* monoclinic Mn2HfZr2S8 (C2/m): r2SCAN computed band-gap energy 0.5 eV